Calculated properties

- Mg2V2O7 in C2/c: r²SCAN Mg phonon band center 322 1/cm, V phonon band center 419 1/cm, O phonon band center 445 1/cm
- cubic quadruple perovskite CaMn<sub>7</sub>O<sub>12</sub>: r²SCAN+U average phonon wavenumber 343 1/cm, Debye temperature θ<sub>D</sub> from the average phonon frequency 657 K, max. phononic bandgap width 0 1/cm, zero-point energy 63.7 meV per atom, constant-volume specific heat capacity at 298 K 0.634 kJ/(kg K)
- Bi<sub>3</sub>GaS<sub>6</sub> in Cmc2<sub>1</sub>, #36: r²SCAN+rVV10 Bi phonon band center 69 1/cm, Ga phonon band center 177 1/cm, S phonon band center 215 1/cm
- TbNiGa<sub>2</sub> in Cmcm, #63: r²SCAN Tb phonon band center 105 1/cm, Ni phonon band center 178 1/cm, Ga phonon band center 155 1/cm
- C<sub>6</sub>H<sub>4</sub>CuN<sub>6</sub>O<sub>2</sub> in P2<sub>1</sub>/m, #11: r²SCAN+rVV10 Cu phonon band center 204 1/cm, C phonon band center 891 1/cm, O phonon band center 497 1/cm, N phonon band center 720 1/cm, H phonon band center 1677 1/cm
- Hg<sub>2</sub>BeTe<sub>3</sub> in Cmc2<sub>1</sub>, #36: r²SCAN+rVV10 Hg phonon band center 60 1/cm, Be phonon band center 415 1/cm, Te phonon band center 113 1/cm
- Mg<sub>6</sub>Se<sub>5</sub>S in C2/m, #12: r²SCAN Mg phonon band center 204 1/cm, Se phonon band center 135 1/cm, S phonon band center 208 1/cm
- Ga<sub>3</sub>O<sub>3</sub>(AsO<sub>4</sub>) in R3m, #160: r²SCAN Ga phonon band center 239 1/cm, As phonon band center 345 1/cm, O phonon band center 484 1/cm
- Ba<sub>2</sub>CdBr<sub>6</sub> in P2<sub>1</sub>/c, #14: r²SCAN+rVV10 Ba phonon band center 79 1/cm, Cd phonon band center 97 1/cm, Br phonon band center 96 1/cm
- Be<sub>4</sub>TeO<sub>7</sub> in F-43m, #216: r²SCAN Be phonon band center 684 1/cm, Te phonon band center 272 1/cm, O phonon band center 535 1/cm
- TiCoBi in F-43m, #216: r²SCAN Ti phonon band center 218 1/cm, Co phonon band center 215 1/cm, Bi phonon band center 116 1/cm
- BeSiAsP in I2<sub>1</sub>2<sub>1</sub>2<sub>1</sub>, #24: r²SCAN Be phonon band center 498 1/cm, Si phonon band center 361 1/cm, As phonon band center 191 1/cm, P phonon band center 314 1/cm
- Sc<sub>2</sub>VMoO<sub>6</sub> in R3, #146: r²SCAN+U Sc phonon band center 276 1/cm, V phonon band center 292 1/cm, Mo phonon band center 227 1/cm, O phonon band center 432 1/cm
- K<sub>2</sub>Cr<sub>2</sub>O<sub>7</sub> in C2/c, #15: r²SCAN K phonon band center 115 1/cm, Cr phonon band center 432 1/cm, O phonon band center 429 1/cm
- Cs<sub>2</sub>Mo<sub>3</sub>O<sub>10</sub> in C2/c, #15: r²SCAN Cs phonon band center 56 1/cm, Mo phonon band center 277 1/cm, O phonon band center 434 1/cm
- Fe<sub>3</sub>OF<sub>5</sub> in C2/m, #12: r²SCAN+U Fe phonon band center 230 1/cm, O phonon band center 450 1/cm, F phonon band center 283 1/cm